First-principles data

The band of the Si-O stretch of OH bonded to Hf and Si (one mode per cell) at the reacting site after the step O-HfCl3* + H2Se → O-HfCl2(SeH)* + HCl (earlier: HfCl4 binds at O-H and loses Cl as HCl) on α-cristobalite SiO2(101) slab bearing 4.9 single silanols (≡Si-OH) per square nanometer of surface (computational cell 1.6 nm² in area) was studied in rev-vdW-DF2 (remark: the product may have lower forms), where its mean length of the stretching bonds equals 1.691 Å.